First-principles data

| crystal | space group | theory | result |
|---|---|---|---|
| NaNi(SO4)2 | P-3 | r²SCAN+U | energy above the hull (EAH) 86 meV per atom; density 3.22 g/cm3 |
| Sr2PdPt3Si4 | P-4m2 | r2SCAN | ε_2^inter(0.5 eV) 51; ε_2^inter(0.75 eV) 53; ε_2^inter(1 eV) 45; ε_2^inter(1.25 eV) 28; ε_2^inter(1.5 eV) 22; ε_2^inter(2 eV) 12 |
| Tl2AgMgBr5 | Cmc21 | r²SCAN+rVV10 | number of electrons in occupied 6s states per Tl atom 1.9; Tl 6s-band center vs. VBM (occupied states) -3.80 eV; number of electrons in occupied 6p states per Tl atom 0.9; number of electrons in occupied 4d states per Ag atom 9.9; Ag 4d-band center vs. VBM (occupied states) -2.24 eV; number of electrons in occupied 4p states per Br atom 5.5 |
| Y2RhPt | Amm2 | r2SCAN | bulk modulus 106 GPa |
| AuGaAl | P4/nmm | r2SCAN | average volume of gold atoms by Bader partitioning 31.2 Å^3; average volume of gallium atoms by Bader partitioning 16.3 Å^3; average volume of aluminum atoms by Bader partitioning 7.7 Å^3 |
| Y2InSn | Amm2 | r2SCAN | mean imaginary part of the interband dielectric function from 800 to 2500 nm 18 |
| LaNiSb | P63mc | r2SCAN | bare Drude plasma energy 2.18 eV; smallest eigenvalue of the unscreened plasma frequency tensor 1.35 eV; lowest plasmon energy 13.03 eV; opaque-surface solar absorptance α_sol 54 %; fraction of daylight transmitted by a 10-nm-thick film 37 %; spectral width of the hyperbolic regime 0.11 eV |
| RbKGa2H8 | R-3 | r2SCAN | electron DOS mass m_de 2.4 m₀; N_C (300 K) 9.2e+19 cm^-3; E_CB2 − E_CB1 0.70 eV; hole mass 4.0 m₀; hole density-of-states effective mass 9.7 m₀; hole effective density of states (Nv) at room temperature 7.5e+20 cm^-3 |
| AsP3 | Pm | r²SCAN+rVV10 | average QTAIM charge of As 0.23 e; average QTAIM charge of P -0.08 e |
| Ba6PtRu2O12Cl2 | P-3m1 | r2SCAN | bulk modulus 59 GPa |
| La2Mg4PtAu | Amm2 | r2SCAN | spectral width of the hyperbolic regime 0.00 eV; mean imaginary part of the interband dielectric function from 800 to 2500 nm 34 |
| Cu2RhGe | Fmmm | r2SCAN | ε′(633 nm) 0.47; imaginary part of the dielectric function at 633 nm 20 |
| KScPuBr6 | P-31c | r²SCAN+rVV10 | energy above the hull (EAH) 25 meV per atom; cohesive energy per atom 3.88 eV/atom; density 4.30 g/cm3; ΔH_f (incl. SOC) -1.879 eV/atom |
| NiSnF4 | P-1 | r²SCAN+U | elastic stiffness C44 31.8 GPa; elastic stiffness C55 39.3 GPa; elastic stiffness C66 37.8 GPa; elastic stiffness C14 -4.5 GPa; elastic stiffness C15 8.8 GPa; elastic stiffness C16 -4.6 GPa |
| CaIn2Cl6 | C2/c | r²SCAN+rVV10 | average QTAIM charge of Ca 1.61 e; average QTAIM charge of In 1.19 e; average QTAIM charge of Cl -0.66 e |
| C8H12Cl2CuN6 | P21/c | r²SCAN+rVV10 | magnetic moment per atom 0.03 Bohr magnetons per atom |